Computed values

Within GGA-PBEsol, tetragonal rutile VO2 (uniaxial [100] strain of +2%) is found to have a D(E) averaged from about 0.2 eV below to about 0.2 eV above E_F of 0.510 states/eV per atom, a spin polarization near the Fermi level of 81.68 %, a largest atomic spin magnetic moment of 0.799 Bohr magnetons, an energy difference ΔE with respect to the unstrained lattice of 1.806 meV atom⁻¹ and an axial stress under uniaxial loading (tensile positive) of 3.130 GPa.